First-principles data

Calculations on the model's 3 O atoms bonded to two Ti and one Zr in the monoclinic ZrO2(010) in a stack of TiN(001)/m-ZrO₂(010)/TiN(001) stack with 5.5 extra O atoms per nm² with PBEsol on r²SCAN geometries (remark: atoms' shifts narrowly missed their lab check; one small model of the interface; the shift's zero is unsure by a few tenths of an eV) yield a site-averaged O 1s core-level binding-energy shift (initial-state approximation, referenced to the mean for monoclinic ZrO₂(010) sites 3 to 5.5 Å from the metal) of -0.10 eV, a min. initial-state O 1s BE shift vs. the mean line in m-ZrO₂(010) at 3–5.5 Å from the metal of -0.11 eV and a maximum O 1s BE shift without core-hole screening, w.r.t. the mean for the region of m-ZrO₂(010) lying 3 to 5.5 Å from the metal of -0.08 eV.
Calculations on the gas-phase dissociation Fe(CO)3(PH3)⁻ → Fe(CO)3⁻ + PH3 with ωB97M-V//ωB97X-D3(BJ) (remark: not checked against measurements; the double hybrid and the other functionals disagree; a ground state's spin is unsure) yield a dissociation energy D_0 of 1.12 eV.
With PBEsol ΔSCF on r²SCAN geometries, we obtain for an O atom (bonded to 1 Si at 1.65 Å and 3 W at 2.17 to 2.25 Å; 1.4 Å outside the electrode's outer plane) in a stack of metal-insulator-metal stack (amorphous SiO₂, W(110) electrodes, O excess of 1.8 atoms/nm²) (remark: atoms' shifts narrowly missed their lab check; one small model of the interface; the stack has a lower, rebuilt form; the shift's zero is unsure by a few tenths of an eV) an O 1s CLS vs. mean BE in a-SiO₂ at 3–5.5 Å from the metal of -0.16 eV, an initial-state O 1s CLS relative to the average line 3 to 5.5 Å into the amorphous SiO₂ from the metal of 1.36 eV and a final-state contribution to the O 1s core-level shift relative to the mean line in amorphous SiO₂ 3 to 5.5 Å from the metal of -1.52 eV.
With rev-vdW-DF2, we obtain for the O adatom on the Si-terminated IrSi(011) surface (axes b < a < c, the most weakly bound atom of an adsorbed layer of 5.1 O atoms/nm² (4 per cell), with the others left on the surface, most stable site) (remark: the layer reconstructs the surface, and other reconstructions may be lower; metastable, as a structure with a displaced host atom lies lower) a height of O relative to the top atomic plane of the clean surface of 1.00 angstrom, a closest oxygen–silicon contact distance of 1.63 angstrom, a minimum separation between this O and the remaining O adatoms of 3.53 angstrom and a Bader net atomic charge Q(O) of -1.22 e.